Simulation summary

Calculations on In-doped monoclinic HfO$_{2}$ (P21/c) with In on 18.8% of cation sites and charge-compensating vacancies on 4.69% of O sites (stress-free, one quasi-random Hf26In6O61 cell) with LDA (remark: not checked against measurements) yield a calculated band gap (counting any defect levels) of 3.43 eV.
Calculations on the metal atom (of those within 4 Å) whose 1s level changes most at an O vacancy (charge +2) in amorphous In-Ga-Zn-O (In:Ga:Zn = 3:2:1) with LAK on r2SCAN geometries (remark: such values missed their lab check, which had only other elements; a learned potential made the glass) yield a size of the quadrupole coupling C_Q of ¹¹⁵In (mean over 4 sites where that is In) of 268 MHz, a size of the quadrupole coupling C_Q of ¹¹⁵In (lowest of 4 sites where that is In) of 185 MHz, a size of the quadrupole coupling C_Q of ¹¹⁵In (highest of 4 sites where that is In) of 325 MHz and a scatter (1σ) of the size of the quadrupole coupling C_Q of ¹¹⁵In (over 4 sites where that is In) of 62 MHz.
Calculations on gaseous Rh(NH2)(OAc)2⁻ (doublet, rearranged, anion of: bis(acetato)(amido)rhodium) with ωB97X-D3(BJ) yield a Rh-N distance of 1.883 Å and a shortest Rh-O distance of 2.035 Å.
Calculations on Si substituting for Ni at the coincidence interface of Pnma NiSi(010) with Ta-terminated WC-type TaN(0001) (substituting for Ni 1.0 Å from the interface plane, one antisite atom per 1.42 nm², matched at 5:19 surface cells, rotated by 7.4°, TaN strained by 3.5% and -3%) with r²SCAN (remark: not checked against measurements; an idealized interface, with no sites tried inside the TaN) yield a segregation energy from a substitutional site in bulk NiSi (negative if bound) of -1.64 eV.